DFT results

Q: What does r2SCAN meta-GGA give for a neutral P-on-As antisite (site 3 of 4) in InGa5P2As4 (space group Pmm2) (24-atom cell)?
A: The mean outward shift of the defect site's first shell of neighbours is -0.058 Å and the largest shift of a host atom is 0.060 Å.

Task: estimate the r2SCAN meta-GGA result for a neutral missing Tl atom in YTlSeTe (space group R3m) (cell size N_atoms = 28).
Answer: mean outward shift of the defect site's first shell of neighbours -0.043 Å and largest shift of a host atom 0.118 Å